With r²SCAN, we obtain for NiSrBN in P4/nmm, #129 a ΔE<sub>f</sub> of -0.83 eV/atom. With r2SCAN+rVV10, we obtain for PuNiBaSe<sub>3</sub> in Cmcm, #63 a barium electric field gradient (V<sub>zz</sub>) of 2.66 ×10²¹ V/m², a barium electric field gradient (EFG) asymmetry parameter of 0.71, a modulus of the barium nuclear quadrupole coupling e²Qq/h of 15.2 MHz, a highest ν<sub>NQR</sub>(Ba) of 8.20 MHz, a nickel electric field gradient (V<sub>zz</sub>) of 2.58 ×10²¹ V/m² and a nickel electric field gradient (EFG) asymmetry parameter of 0.80. Calculations on Zn<sub>2</sub>AuHf in P4/mmm, #123 with r²SCAN yield a modulus of the zinc nuclear quadrupole coupling e²Qq/h of 12.1 MHz and a highest ν<sub>NQR</sub>(Zn) of 3.62 MHz. With r²SCAN, we obtain for Y<sub>8</sub>Ge<sub>3</sub>AsS<sub>4</sub> in R-3m, #166 a N(E<sub>F</sub>) of 0.16 per eV per atom.